DFT results

- 2H-SiC (P63mc), started as wurtzite: SCAN relative energy E_rel (reference: P63mc structure) 4.64 meV atom⁻¹
- GaTe (R3m): PBEsol+D3(BJ) (remark: doubtful: it includes the strain energy of another functional's geometry) relative energy E_rel (reference: P63mc structure) -2.20 meV atom⁻¹
- wurtzite zinc(II) sulfide (P63mc), wurtzite input cell: SevenNet-0 (machine-learned potential) relative energy E_rel (reference: P63mc structure) 2.91 meV atom⁻¹
- cadmium(II) sulfide (CdS) (R3m): revPBE+D3(BJ) (remark: doubtful: it includes the strain energy of another functional's geometry) relative energy E_rel (reference: P63mc structure) 0.14 meV atom⁻¹
- CsCl-type silver(I) iodide: LDA (remark: doubtful: it includes the strain energy of another functional's geometry) relative energy E_rel (reference: P63mc structure) 409.1 meV atom⁻¹
- tin(IV) sulfide (SnS2) (I-42d): optB88-vdW (remark: doubtful: it includes the strain energy of another functional's geometry) relative energy E_rel (reference: P63mc structure) 93.70 meV atom⁻¹